Computed values

| Formula | Case | Method | Remark | Result |
|---|---|---|---|---|
| thermal MoSi₂ ALD on Si-terminated hexagonal MoSi₂(101̄1) using a MoCl₄/Si₃H₈ pulse sequence | doses: 10 Pa for 2 s then 100 Pa for 10 s, with 5 s purges | a mean-field microkinetic model on RPBE//rev-vdW-DF2 (worse than guessing on published processes) | this model missed its lab check; some by-products' volatility is assumed; saturation is unsure, as dense layers rebuild the surface; no growth of MoSi2; that may be false, as this functional puts deposition too far uphill | net Mo growth per cycle (400 °C) -0.0067 atoms/nm²; net Si growth per cycle (400 °C) -0.013 atoms/nm² |
| thermal ALD of Mo₅Si₃ on Si-terminated Mo₅Si₃(110) using Mo(CO)₆ and then Si₃H₈ | doses: 10 Pa for 2 s then 100 Pa for 10 s, with 5 s purges | a mean-field microkinetic model on RPBE//rev-vdW-DF2 (worse than guessing on published processes) | this model missed its lab check; growth from the precursor alone may be false; the model has no sink for the precursor's carbon, so any that stays limits growth; no growth of Mo5Si3; that may be false, as this functional puts deposition too far uphill | net Mo growth per cycle (100 °C) 0.00 atoms/nm²; net Si growth per cycle (100 °C) 0.00 atoms/nm²; net Mo growth per cycle (200 °C) 0.00 atoms/nm²; net Si growth per cycle (200 °C) 0.00 atoms/nm²; net Mo growth per cycle (300 °C) 0.00 atoms/nm²; net Si growth per cycle (300 °C) 0.00 atoms/nm² |